Si(100)-(2×1), with one F on each dimer atom, recoil ejection of F from the surface, kick 50° from the outward normal at a random open azimuth to the F atom, which has 1 F-Si bond to the surface and is outermost, 1.18 nm² cell at 0 K by r2SCAN molecular dynamics (remark: this method missed its lab check on differences between elements' cohesive energies) -> threshold energy for recoil ejection 8.75 eV, minimum recoil energy for ejection over the removal energy at frozen geometry 1.53
Σ5 (310)[001] symmetric tilt grain boundary in bcc W by LAK + Landauer transport (remark: the same calculation in r2SCAN missed its lab check) -> specific resistance 1.29 fΩ m², mean electron reflectance 49.7 %, Landauer conductance per unit area 0.3859 ×10¹⁵ S/m²
dehydrated amorphous SiO₂ with strained, exposed Si sites and 1.4 free OH/nm², O atom (bonded to H and C, and to Si of the surface) of intact adsorbed BuOH, adsorbed at an areal density of 0.69/nm² by HSE06 ΔSCF on r2SCAN+rVV10 geometries (remark: not checked against measurements; one small patch, and a learned potential made the glass; the surface is metastable, as it has a lower form) -> core-level O 1s binding-energy shift (relative to O bonded to H and C in gaseous BuOH) 2.41 eV
Ga dangling bond back-bonded to three N atoms near the interface of SiO₂ on the polar faces of Al₀.₂₅Ga₀.₇₅N, 0.6 Å into the Al0.25Ga0.75N from interface 1, the metal face, (0001), of Al0.25Ga0.75N against SiO2, total charge 0, reaction: Ga• + H2O → Ga-OH + H by r2SCAN+rVV10 (remark: one path at one site in one model; the released atom ends up bonded, not free; may include a change elsewhere in the stack; the products have a lower arrangement; not checked against measurements) -> E_TS − E_FS 0.04 eV
a free-standing (210) film of 5 cation layers cut from rock salt (Fm-3m) MgO, bare by r2SCAN+rVV10 (remark: not checked against measurements) -> mean effective coordination number CN_eff for cation plane 1 from the top surface and its counterpart from the bottom surface 3.8, mean effective coordination number CN_eff for cation plane 2 from the top surface and its counterpart from the bottom surface 4.9, mean effective coordination number CN_eff for cation plane 3 from the top surface and its counterpart from the bottom surface 5.9
Ti-doped polar orthorhombic HfO₂ (Pca2₁) with Ti on 3.12% of cation sites, unstressed, one Hf₃₁TiO₆₄ SQS, +P to −P along the lowest unconstrained path located, 32 f.u. switched by DFT-LDA (remark: not checked against measurements) -> ferroelectric switching energy barrier 58.3 meV per formula unit
gaseous SbH2(SiH3)⁺, doublet, cation of: dihydrido(silyl)antimony by ωB97X-D3(BJ) -> zero-point vibrational energy 1.049 eV, lowest normal-mode frequency (harmonic) 82 cm⁻¹, max. harmonic vib. freq. 2345 cm⁻¹
atomic Cl adsorbed on a free monolayer of WS2, coverage 0.72 per nm² by HSE06-D3//r2SCAN+rVV10 (remark: not checked against measurements) -> E_slab+ads − E_slab − E_ads,free -0.78 eV, adsorption energy relative to ½ Cl₂ 0.54 eV